Calculated properties

According to r2SCAN, orthorhombic ordered Ga$_{0.75}$Al$_{0.25}$P$_{0.25}$As$_{0.75}$ in Pmm2, no. 25 (+3% (001) biaxial strain) has a first-shell Ga bond distance (max.) of 2.476 Å and an ε$_⊥$ (normal to the (001) plane) of -2.719 %.
At the r2SCAN level, orthorhombic In$_2$Ga$_4$AlP$_7$ in Imm2, no. 44 (under uniaxial strain of +2% in the [100] direction) shows a first-shell Ga bond distance (max.) of 2.400 Å and an average transverse strain of -0.475 %.